Task: estimate the r²SCAN result for Zn2FeZr6 in P-62m.
Answer: worst-axis ρ_0λ 22.2 ×10⁻¹⁶ Ω m² and transport spin polarization -18 %

Task: estimate the r²SCAN result for ordered LaNiGa0.5Al0.5 in Pm.
Answer: worst-axis ρ_0λ 27.7 ×10⁻¹⁶ Ω m²

Q: What does r²SCAN give for Sn4InMg3 in P4/mmm?
A: The worst-axis ρ_0λ is 12.6 ×10⁻¹⁶ Ω m².

Q: What does r²SCAN give for AlZn2Ca2 in C2/m?
A: The worst-axis ρ_0λ is 30.4 ×10⁻¹⁶ Ω m².

Q: What does r²SCAN give for SrCuSn3 in Cmcm?
A: The worst-axis ρ_0λ is 71.0 ×10⁻¹⁶ Ω m².

Q: What does r²SCAN give for Ga4Pd3Ca2Ge in P-4m2?
A: The worst-axis ρ_0λ is 41.6 ×10⁻¹⁶ Ω m².

Q: What does r2SCAN+rVV10 give for Ag2Te2S in C2/m?
A: The worst-axis ρ_0λ is 37.4 ×10⁻¹⁶ Ω m².

Task: estimate the r²SCAN result for Ru2VTi3 in P4/mmm.
Answer: worst-axis ρ_0λ 24.2 ×10⁻¹⁶ Ω m²

Q: What does r²SCAN give for V10BaS16 in P-1?
A: The worst-axis ρ_0λ is 826 ×10⁻¹⁶ Ω m² and the transport spin polarization is -32 %.

Q: What does r2SCAN+rVV10 give for ScAg2Te3 in P21/m?
A: The worst-axis ρ_0λ is 104 ×10⁻¹⁶ Ω m².

Task: estimate the r²SCAN result for SnSrGe in P3m1.
Answer: worst-axis ρ_0λ 377 ×10⁻¹⁶ Ω m²

Q: What does r²SCAN give for Cu6Pd12Ge in R-3?
A: The worst-axis ρ_0λ is 20.6 ×10⁻¹⁶ Ω m².

Task: estimate the r²SCAN result for Ga2Au9La3 in Immm.
Answer: worst-axis ρ_0λ 28.5 ×10⁻¹⁶ Ω m²

Q: What does r2SCAN+rVV10 give for YLa3As4 in Cmmm?
A: The worst-axis ρ_0λ is 513 ×10⁻¹⁶ Ω m².

Q: What does r²SCAN give for AlRu5Nb2Si2 in P4/mbm?
A: The worst-axis ρ_0λ is 73.8 ×10⁻¹⁶ Ω m².

Q: What does r²SCAN give for ZnZrTe2 in Amm2?
A: The worst-axis ρ_0λ is 117 ×10⁻¹⁶ Ω m².